First-principles data

r²SCAN+rVV10 gives a surface N atom (bonded to H and Si, and to Ti of the adsorbate; donating an H bond to N; 0.1 Å above the adsorbate-free surface's top heavy atom) beside the adsorbed product of the step N-H* + Ti(NMe2)4 → N-Ti(NMe2)3* + HNMe2 on β-Si3N4(0001) with 6.0 NH2 and 6.0 NH per nm² (coverage 0.67 per nm²) (remark: the product may have lower forms) a N-H bond distance of 1.02 Å, a N-Si bond distance of 1.72 Å, a N(surface)-Ti(adsorbate) bond distance of 1.93 Å and a H···N hydrogen-bond length (as donor) of 2.14 Å.
r²SCAN+rVV10 gives an N atom (in a molecule with no bond to the surface; bonded to H and 2 C; donating an H bond to O) of intact adsorbed pyrrole on α-cristobalite SiO2(101) with 4.9 single silanols per nm² (coverage 0.61 per nm²) a N-H bond distance of 1.02 Å, a length of the shortest nitrogen–carbon bond of 1.36 Å, a maximum N–C bond length of 1.37 Å, a H···O hydrogen-bond length (as donor) of 1.96 Å and a vertical offset Δz from the highest non-H atom of the pre-adsorption surface of 1.5 Å.